DFT results

Calculations on an isolated slab with 8 metal-atom layers built from bulk ferroelectric Pca21 HfO2 in the (111) orientation (polar c axis, optimized in-plane lattice constants, as-cut surface areas used, unpassivated) with one-shot HSE06 on r²SCAN+rVV10 orbitals and geometries (remark: this method missed its lab check; the k-mesh can miss a band edge) yield a bulk-based ionization potential (IP) of the positive polar face of 6.22 eV and an E_vac − E_VBM(bulk) at the negative polar surface of 10.05 eV.